Simulation summary

FePd2Cu in P4/mmm, neutral O interstitial (O_i), 32-atom cell by DFT (PBEsol) => largest shift of a host atom 0.287 Å
NbRu4CuAl4 in Amm2, (010) surface, 4.2 Å film by r2SCAN meta-GGA => mean distance to the nearest neighbour 2.551 Å, distance between the film's outermost nuclei 2.337 Å, shortest distance between two atoms 2.491 Å
MgAuAg3 in Cmcm by DFT (PBEsol) => density of states within about 0.2 eV of the Fermi level 0.286 states/eV per atom, shear modulus (Hill average) 36.69 GPa, Young's modulus (Hill average) 99.16 GPa, Poisson's ratio (Hill average) 0.351, longitudinal speed of sound in a polycrystal 3.860 km/s, transverse speed of sound in a polycrystal 1.848 km/s
ScHfZn2, (110) film, about 9 Å thick, with Y for the outermost Hf by r2SCAN meta-GGA => work function 3.44 eV
AgNCO in P21/m, freestanding sheet, 2 layers by GAM => hole mass (harmonic mean over directions) 1.483 m_e
Ca2Sc2AlSe6 in C2/m by AM05 (remark: doubtful: it includes the strain energy of another functional's geometry) => energy of formation -1.56 eV/atom
ZrZnInAl in Pmmm, Au substitutional on Zn (Au_Zn), 1 in 8 by DFT (PBEsol) => substitution energy -0.53 eV
Ga6Te2Se3S in Cm, freestanding sheet, 1 layer by r2SCAN+D3(BJ) => computed smallest direct gap 2.179 eV